Calculated properties

Calculations on hexagonal Rh9Zr3Y3Si2 (#189) with DFT (r2SCAN) yield a mean Bader basin volume (Y) of 14.2 Å³, a mean Bader basin volume (Zr) of 13.3 Å³, a mean Bader basin volume (Rh) of 20.9 Å³ and a mean Bader basin volume (Si) of 11.4 Å³.
With DFT (r2SCAN), we obtain for rhombohedral RhNi3Y2 (#166) a mean Bader basin volume (Y) of 14.5 Å³, a mean Bader basin volume (Ni) of 15.1 Å³ and a mean Bader basin volume (Rh) of 19.9 Å³.
Calculations on rhombohedral AgPd3Mg4 (#166) with DFT (r2SCAN) yield a mean Bader basin volume (Mg) of 5.7 Å³, a mean Bader basin volume (Pd) of 27.2 Å³ and a mean Bader basin volume (Ag) of 25.6 Å³.
With r2SCAN+U, we obtain for monoclinic SrTi3B4O12 (#5) a mean Bader basin volume (Sr) of 15.9 Å³, a mean Bader basin volume (Ti) of 7.8 Å³, a mean Bader basin volume (B) of 1.5 Å³ and a mean Bader basin volume (O) of 13.7 Å³.
With DFT (r2SCAN), we obtain for MnP-type FeP (Pnma) a mean Bader basin volume (Fe) of 9.3 Å³ and a mean Bader basin volume (P) of 13.4 Å³.
With DFT (r2SCAN), we obtain for tetragonal Ag6BaSe4 (#139) a mean Bader basin volume (Ag) of 20.2 Å³, a mean Bader basin volume (Ba) of 27.9 Å³ and a mean Bader basin volume (Se) of 26.7 Å³.
Calculations on tetragonal Zn2Pd9Sb (#123) with DFT (r2SCAN) yield a mean Bader basin volume (Pd) of 15.8 Å³, a mean Bader basin volume (Zn) of 11.3 Å³ and a mean Bader basin volume (Sb) of 16.6 Å³.
With DFT (r2SCAN), we obtain for LiYMg2S4 (P2/m) a mean Bader basin volume (Li) of 3.8 Å³, a mean Bader basin volume (Y) of 13.9 Å³, a mean Bader basin volume (Mg) of 5.7 Å³ and a mean Bader basin volume (S) of 30.5 Å³.
Calculations on orthorhombic PtZrY (#62) with DFT (r2SCAN) yield a mean Bader basin volume (Y) of 16.7 Å³, a mean Bader basin volume (Zr) of 16.4 Å³ and a mean Bader basin volume (Pt) of 35.6 Å³.
Calculations on trigonal MnZn2Tl3F9 (#164) with r2SCAN+U yield a mean Bader basin volume (Tl) of 24.5 Å³, a mean Bader basin volume (Zn) of 8.5 Å³, a mean Bader basin volume (Mn) of 9.7 Å³ and a mean Bader basin volume (F) of 12.9 Å³.
Calculations on hexagonal GaZnCr4N2 (#187) with DFT (r2SCAN) yield a mean Bader basin volume (Cr) of 10.2 Å³, a mean Bader basin volume (Zn) of 16.2 Å³, a mean Bader basin volume (Ga) of 16.8 Å³ and a mean Bader basin volume (N) of 9.6 Å³.
Calculations on cubic Rh7Y4Ge6 (#229) with DFT (r2SCAN) yield a mean Bader basin volume (Y) of 13.8 Å³, a mean Bader basin volume (Rh) of 18.7 Å³ and a mean Bader basin volume (Ge) of 17.6 Å³.
With DFT (r2SCAN), we obtain for Aurivillius-phase lead bismuth niobate (#36) a mean Bader basin volume (Pb) of 18.6 Å³, a mean Bader basin volume (Bi) of 19.7 Å³, a mean Bader basin volume (Nb) of 9.2 Å³ and a mean Bader basin volume (O) of 13.4 Å³.
Calculations on La2AgZn3Ge4 (P-4m2) with DFT (r2SCAN) yield a mean Bader basin volume (La) of 22.8 Å³, a mean Bader basin volume (Ag) of 20.2 Å³, a mean Bader basin volume (Zn) of 15.5 Å³ and a mean Bader basin volume (Ge) of 22.3 Å³.
With DFT (r2SCAN), we obtain for La5CuTi2O7S5 (Pnma) a mean Bader basin volume (La) of 19.1 Å³, a mean Bader basin volume (Cu) of 13.8 Å³, a mean Bader basin volume (Ti) of 7.5 Å³, a mean Bader basin volume (O) of 13.3 Å³ and a mean Bader basin volume (S) of 26.6 Å³.
With r2SCAN+rVV10, we obtain for orthorhombic ZnPd(NH3)4(C2O4)2·4H2O (#23) a mean Bader basin volume (N) of 15.4 Å³, a mean Bader basin volume (H) of 2.5 Å³, a mean Bader basin volume (Zn) of 8.6 Å³, a mean Bader basin volume (Pd) of 21.7 Å³, a mean Bader basin volume (C) of 5.4 Å³ and a mean Bader basin volume (O) of 17.6 Å³.
Calculations on tetragonal Sn2CsCl5 (#140) with r2SCAN+rVV10 yield a mean Bader basin volume (Cs) of 36.0 Å³, a mean Bader basin volume (Sn) of 22.3 Å³ and a mean Bader basin volume (Cl) of 31.3 Å³.
Calculations on C19H14O3 (P-1) with r2SCAN+rVV10 yield a mean Bader basin volume (C) of 10.3 Å³, a mean Bader basin volume (H) of 6.4 Å³ and a mean Bader basin volume (O) of 16.8 Å³.
Calculations on hexagonal AuBaO2 (#194) with DFT (r2SCAN) yield a mean Bader basin volume (Ba) of 25.8 Å³, a mean Bader basin volume (Au) of 34.8 Å³ and a mean Bader basin volume (O) of 16.4 Å³.
Calculations on orthorhombic CuZrY (#63) with DFT (r2SCAN) yield a mean Bader basin volume (Y) of 16.9 Å³, a mean Bader basin volume (Zr) of 27.0 Å³ and a mean Bader basin volume (Cu) of 21.9 Å³.
Calculations on Sr2Zn3InGe4 (P-4m2) with DFT (r2SCAN) yield a mean Bader basin volume (Sr) of 19.5 Å³, a mean Bader basin volume (Zn) of 17.2 Å³, a mean Bader basin volume (In) of 22.8 Å³ and a mean Bader basin volume (Ge) of 25.6 Å³.
Calculations on tetragonal SrCu2(BO3)2 (SCBO) (#121) with r2SCAN+U yield a mean Bader basin volume (Sr) of 16.8 Å³, a mean Bader basin volume (Cu) of 12.3 Å³, a mean Bader basin volume (B) of 1.6 Å³ and a mean Bader basin volume (O) of 15.1 Å³.
Calculations on orthorhombic ScLa3Te4 (#65) with r2SCAN+rVV10 yield a mean Bader basin volume (La) of 24.6 Å³, a mean Bader basin volume (Sc) of 13.6 Å³ and a mean Bader basin volume (Te) of 41.5 Å³.
Calculations on tetragonal Rh2NbSc (#123) with DFT (r2SCAN) yield a mean Bader basin volume (Sc) of 9.8 Å³, a mean Bader basin volume (Nb) of 14.0 Å³ and a mean Bader basin volume (Rh) of 20.2 Å³.
With r2SCAN+rVV10, we obtain for C13H16N6O (P-1) a mean Bader basin volume (C) of 8.5 Å³, a mean Bader basin volume (H) of 5.4 Å³, a mean Bader basin volume (O) of 15.2 Å³ and a mean Bader basin volume (N) of 15.0 Å³.
Calculations on trigonal IrPtZnO6 (#163) with DFT (r2SCAN) yield a mean Bader basin volume (Zn) of 9.2 Å³, a mean Bader basin volume (Pt) of 12.2 Å³, a mean Bader basin volume (Ir) of 10.8 Å³ and a mean Bader basin volume (O) of 11.2 Å³.
Calculations on triclinic W2O13P3 (#2) with r2SCAN+U yield a mean Bader basin volume (W) of 9.6 Å³, a mean Bader basin volume (P) of 2.8 Å³ and a mean Bader basin volume (O) of 16.2 Å³.
Calculations on monoclinic PuBi2AgO8 (#12) with DFT (r2SCAN) yield a mean Bader basin volume (Ag) of 16.2 Å³, a mean Bader basin volume (Bi) of 18.2 Å³, a mean Bader basin volume (Pu) of 13.5 Å³ and a mean Bader basin volume (O) of 14.8 Å³.
With r2SCAN+rVV10, we obtain for rhombohedral CeFrSe2 (#166) a mean Bader basin volume (Fr) of 42.6 Å³, a mean Bader basin volume (Ce) of 21.8 Å³ and a mean Bader basin volume (Se) of 39.4 Å³.
With r2SCAN+rVV10, we obtain for orthorhombic AmMnCsSe3 (#63) a mean Bader basin volume (Cs) of 38.4 Å³, a mean Bader basin volume (Mn) of 14.5 Å³, a mean Bader basin volume (Am) of 21.1 Å³ and a mean Bader basin volume (Se) of 37.9 Å³.
Calculations on Zr3TiZn8 (P3m1) with DFT (r2SCAN) yield a mean Bader basin volume (Zr) of 16.6 Å³, a mean Bader basin volume (Ti) of 13.7 Å³ and a mean Bader basin volume (Zn) of 16.3 Å³.
With r2SCAN+rVV10, we obtain for tetragonal MoTaSb (#129) a mean Bader basin volume (Ta) of 16.0 Å³, a mean Bader basin volume (Mo) of 17.6 Å³ and a mean Bader basin volume (Sb) of 25.7 Å³.